Simulation summary

DFT-PBEsol run on 4H-Ge [P63/mmc], under biaxial strain of -1% in the (0001) plane finished: energy relative to the unstrained cell = 2.356 meV/atom, mean in-plane stress, positive in tension = -1.637 GPa
SevenNet-l3i5 (machine-learned potential) run on CdIn2Se2Te2 [C2], +3% strain along the [100] axis, no transverse cell relaxation finished: energy relative to the unstrained cell = 4.448 meV/atom, uniaxial stress, positive in tension = 1.325 GPa
PET-OMat-S (machine-learned potential) run on HfNi12Ga3 [P4/mmm], biaxially strained by +2% in the (001) plane, cell otherwise fixed finished: energy relative to the unstrained cell = 10.77 meV/atom, mean in-plane stress, positive in tension = 6.995 GPa
SevenNet-0 (machine-learned potential) run on rutile VO2, under biaxial strain of +1.6% in the (001) plane finished: energy relative to the unstrained cell = 2.565 meV/atom, mean in-plane stress, positive in tension = 1.543 GPa
SevenNet-0 (machine-learned potential) run on Sc2AgGeN4 [P-6m2], shear strain of +1.5% between the [0001] and [11-20] directions finished: energy relative to the unstrained cell = 0.488 meV/atom, shear stress = 0.781 GPa
DFT-PBEsol run on ordered Sn0.5Ge0.5 [Pmma], +1.6% strain along the [100] axis, no transverse cell relaxation finished: energy relative to the unstrained cell = 1.746 meV/atom, uniaxial stress, positive in tension = 1.369 GPa
DFT-PBEsol run on In6PNAs2Sb2 [Cm], shear strain of +2.4% between the [100] and [010] directions finished: energy relative to the unstrained cell = 1.555 meV/atom, shear stress = 0.772 GPa
PET-OMAD-S (machine-learned potential) run on Y2FeCo3B4 [C222], uniaxially strained by +1.2% along [001] finished: energy relative to the unstrained cell = 1.541 meV/atom, uniaxial stress, positive in tension = 3.522 GPa
PET-OMAD-S (machine-learned potential) run on VTiCN [P4/mmm], uniaxially strained by -1% along [001] finished: energy relative to the unstrained cell = 1.647 meV/atom, uniaxial stress, positive in tension = -5.992 GPa
SevenNet-l3i5 (machine-learned potential) run on Au10CdSn [C2], under biaxial strain of +1.5% in the (001) plane finished: energy relative to the unstrained cell = 1.560 meV/atom, mean in-plane stress, positive in tension = 0.907 GPa
PET-OMat-S (machine-learned potential) run on ordered ZnS0.5Se0.5 [P3m1], under biaxial strain of +4.5% in the (0001) plane finished: energy relative to the unstrained cell = 32.45 meV/atom, mean in-plane stress, positive in tension = 4.897 GPa
MACE-MPA-0 (machine-learned potential) run on Be5Hf [P6/mmm], shear strain of +4.5% between the [1-100] and [0001] directions finished: energy relative to the unstrained cell = 8.900 meV/atom, shear stress = 6.262 GPa
PET-MAD-S 1.6 (machine-learned potential) run on tetragonal BaFe2As2 [I4/mmm], biaxially strained by -1.5% in the (001) plane, cell otherwise fixed finished: energy relative to the unstrained cell = 5.940 meV/atom, mean in-plane stress, positive in tension = -3.314 GPa
MACE-MPA-0 (machine-learned potential) run on wurtzite BAs [P63mc], under biaxial strain of -2.4% in the (0001) plane finished: energy relative to the unstrained cell = 17.57 meV/atom, mean in-plane stress, positive in tension = -8.696 GPa
PBEsol+D3(BJ)+SOC run on ordered Ti0.5Hf0.5O2 [F-43m], under biaxial strain of +1% in the (001) plane finished: energy relative to the unstrained cell = 0.928 meV/atom, mean in-plane stress, positive in tension = 0.559 GPa
DFT-PBEsol run on SiO2 [P6422], +0.5% uniaxial strain along [11-20] finished: energy relative to the unstrained cell = 0.126 meV/atom, uniaxial stress, positive in tension = 0.631 GPa
DFT-PBE run on CuNbO3 [R-3c], -3% strain along the [11-20] axis, no transverse cell relaxation finished: energy relative to the unstrained cell = 11.14 meV/atom, uniaxial stress, positive in tension = -10.23 GPa
DFT-PBEsol run on Hf2Ti2CrC5 [R-3m], +2% biaxial strain in the (0001) plane, other dimensions held finished: energy relative to the unstrained cell = 16.30 meV/atom, mean in-plane stress, positive in tension = 12.09 GPa
DFT-PBE run on CaCH2O3Cl [C2/m], biaxially strained by +2% in the (001) plane, cell otherwise fixed finished: energy relative to the unstrained cell = 3.307 meV/atom, mean in-plane stress, positive in tension = 2.439 GPa
PET-MAD-S 1.6 (machine-learned potential) run on columbite TiO2, biaxially strained by +3% in the (010) plane, cell otherwise fixed finished: energy relative to the unstrained cell = 28.25 meV/atom, mean in-plane stress, positive in tension = 14.10 GPa
DFT-r2SCAN run on ordered RuGe0.25Si0.75 [R3], under biaxial strain of -1.5% in the (0001) plane finished: energy relative to the unstrained cell = 8.782 meV/atom, mean in-plane stress, positive in tension = -7.064 GPa
MEAM (force field) run on NiFe [R-3m], +1% uniaxial strain along [11-20] finished: energy relative to the unstrained cell = 0.710 meV/atom, uniaxial stress, positive in tension = 1.929 GPa
PET-OMat-S (machine-learned potential) run on Ta3WMo3 [R3m], under biaxial strain of -2.25% in the (0001) plane finished: energy relative to the unstrained cell = 16.92 meV/atom, mean in-plane stress, positive in tension = -7.381 GPa
DFT-PBEsol run on orthorhombic MgGeN2 [Pna21], -1.5% uniaxial strain along [001] finished: energy relative to the unstrained cell = 1.924 meV/atom, uniaxial stress, positive in tension = -3.410 GPa
DFT-r2SCAN run on Tl2O, 2D slab, ε_biax = -3% in plane finished: energy relative to the unstrained cell = 11.97 meV/atom, mean in-plane stress, positive in tension = -1.756 N/m
DFT-r2SCAN run on 10H-SiC [P3m1], uniaxially strained by +3.6% along [1-100] (remark: doubtful) finished: energy relative to the unstrained cell = 19.98 meV/atom
DFT-PBE run on β-BiF3, under biaxial strain of -1.5% in the (001) plane finished: energy relative to the unstrained cell = 2.860 meV/atom, mean in-plane stress, positive in tension = -1.872 GPa
rigid-ion Morse (force field) run on ordered Sr0.5Ca0.5TiO3 [Cmmm], under biaxial strain of -2% in the (001) plane finished: energy relative to the unstrained cell = 7.990 meV/atom, mean in-plane stress, positive in tension = -5.567 GPa
CHGNet 0.3.0 (machine-learned potential) run on ordered Ge0.5Si0.5O2 [C2], uniaxially strained by +1.5% along [001] finished: energy relative to the unstrained cell = -0.002 meV/atom, uniaxial stress, positive in tension = -0.019 GPa
DFT-PBEsol run on In6Se7 [P21/m], under biaxial strain of +0.8% in the (001) plane finished: energy relative to the unstrained cell = 0.722 meV/atom, mean in-plane stress, positive in tension = 0.583 GPa
PET-OMat-S+D3(BJ) (machine-learned potential) run on ordered Mg0.75Zn0.25Te [P-43m], under biaxial strain of -1% in the (111) plane finished: energy relative to the unstrained cell = 1.342 meV/atom, mean in-plane stress, positive in tension = -0.691 GPa
AM05 run on SnTe2 [Fd-3m], -1.5% biaxial strain in the (001) plane (remark: doubtful: it includes the strain energy of another functional's geometry) finished: energy relative to the unstrained cell = 4.574 meV/atom